Compound; Case; Method; Remark; Result
orthorhombic Hf0.5Zr0.5O2 between TiN(111) electrodes with 5.6 more O per nm²; "added Al atom (bonded to 2 O at 1.85 to 2.11 Å, 2 N at 1.95 to 2.04 Å and 1 Ti at 2.96 Å; in the electrode's outer plane that the polarization points towards) at Al on N's site (in the electrode's outer plane that the polarization points towards) in a stack"; PBEsol ΔSCF on r2SCAN geometries; "atoms' shifts narrowly missed their lab check; one small model of the interface; the oxide has a head-to-head domain wall; includes a wider rearrangement of the stack; atoms move off their sites; the oxide's binding energies are probably too high"; Al 2p core-level binding energy referenced to EF and calibrated against one experimental peak 74.34 eV
W(110)/amorphous Al2O3/W(110) stack; "Al atom (bonded to 2 O at 1.80 to 1.85 Å, 3 W at 2.61 to 3.24 Å and 1 Al at 2.81 Å; 2.1 Å into the amorphous Al2O3 from the electrode's outer plane) in a stack"; PBEsol ΔSCF on r2SCAN geometries; "atoms' shifts narrowly missed their lab check; one small model of the interface; the stack has a lower, rebuilt form; the oxide's binding energies are probably too high"; Al 2p core-level binding energy referenced to EF and calibrated against one experimental peak 73.38 eV
In0.5Ga0.5As(110) with an overlayer of Al2O3; mean line of the regular Al atoms inside the amorphous Al2O3 in a stack; HSE06 ΔSCF; "one small model of the interface; the alloy is an ordered stand-in"; Al 2p core-level binding energy with respect to the valence band maximum of In0.5Ga0.5As, calibrated against one experimental line 75.54 eV
Pt(111)/amorphous Al2O3/Pt(111) stack; "Al atom (bonded to 5 O at 1.81 to 2.02 Å; 3.9 Å into the amorphous Al2O3 from the electrode's outer plane) in a stack"; PBEsol ΔSCF on r2SCAN geometries; "atoms' shifts narrowly missed their lab check; one small model of the interface; the oxide's binding energies are probably too high"; Al 2p core-level binding energy referenced to EF and calibrated against one experimental peak 74.20 eV
commensurately strained Al0.25Ga0.75N on (0001) GaN; mean line of the regular Al atoms inside the Al0.25Ga0.75N in a stack; r2SCAN ΔSCF on HSE06 geometries; "one small model of the interface; the alloy is an ordered stand-in"; Al 2p core-level binding energy with respect to the valence band maximum of GaN, calibrated against one experimental line 72.12 eV
sandwich of non-crystalline Al2O3 between TaN(001) slabs (oxygen content raised by 4.8 atoms per nm²); "Al atom (bonded to 5 O at 1.78 to 1.95 Å; 3.3 Å into the amorphous Al2O3 from the electrode's outer plane) in a stack"; LAK ΔSCF on r2SCAN geometries; "atoms' shifts narrowly missed their lab check; one small model of the interface; the stack has a lower, rebuilt form; the oxide's binding energies are probably too high"; Al 2p core-level binding energy referenced to EF and calibrated against one experimental peak 75.28 eV
sandwich of non-crystalline Al2O3 between TiN(001) slabs (oxygen content raised by 5.2 atoms per nm²); "Al atom (bonded to 4 O at 1.73 to 1.79 Å; 5.0 Å into the amorphous Al2O3 from the electrode's outer plane) in a stack"; r2SCAN ΔSCF; "atoms' shifts narrowly missed their lab check; one small model of the interface; the stack has a lower, rebuilt form; the oxide's binding energies are probably too high"; Al 2p core-level binding energy referenced to EF and calibrated against one experimental peak 75.02 eV
(010)-oriented monoclinic HfO2 between two (001)-oriented TiN electrodes with O added at an areal density of 3.7 nm⁻²; "added Al atom (bonded to 1 O at 1.84 Å and 5 N at 2.03 to 2.28 Å; in the electrode's outer plane) at Al on Ti's site (in the electrode's outer plane) in a stack"; r2SCAN ΔSCF; "atoms' shifts narrowly missed their lab check; one small model of the interface; the oxide's binding energies are probably too high"; Al 2p core-level binding energy referenced to EF and calibrated against one experimental peak 74.55 eV
amorphous Al2O3 sandwiched between Mo(110) electrodes with 6.2 additional O atoms/nm²; "Al atom (bonded to 6 O at 1.88 to 2.02 Å; 3.0 Å into the amorphous Al2O3 from the electrode's outer plane) in a stack"; PBEsol ΔSCF on r2SCAN geometries; "atoms' shifts narrowly missed their lab check; one small model of the interface; the stack has a lower, rebuilt form; the oxide's binding energies are probably too high"; Al 2p core-level binding energy referenced to EF and calibrated against one experimental peak 75.21 eV
Ti3AlC(001)/m-HfO2(001)/Ti3AlC(001) MIM structure; "Al atom (bonded to 7 Ti at 2.80 to 3.05 Å and 1 Hf at 3.36 Å; in the electrode's outer plane) in a stack"; r2SCAN ΔSCF; "atoms' shifts narrowly missed their lab check; one small model of the interface; the stack's own moments are left out"; Al 2p core-level binding energy referenced to EF and calibrated against one experimental peak 72.21 eV
Ru(0001)/amorphous Al2O3/Ru(0001) stack; "Al atom (bonded to 3 O at 1.74 to 1.86 Å and 3 Ru at 2.60 to 2.73 Å; 2.1 Å into the amorphous Al2O3 from the electrode's outer plane) in a stack"; PBEsol ΔSCF on r2SCAN geometries; "atoms' shifts narrowly missed their lab check; one small model of the interface; the stack has a lower, rebuilt form; the oxide's binding energies are probably too high"; Al 2p core-level binding energy referenced to EF and calibrated against one experimental peak 73.44 eV
Al0.25Ga0.75N(0001) with an overlayer of Al2O3; mean line of the regular Al atoms inside the Al0.25Ga0.75N in a stack; PBEsol ΔSCF on HSE06 geometries; "one small model of the interface; the glass has partly ordered"; Al 2p core-level binding energy with respect to the valence band maximum of Al0.25Ga0.75N, calibrated against one experimental line 72.30 eV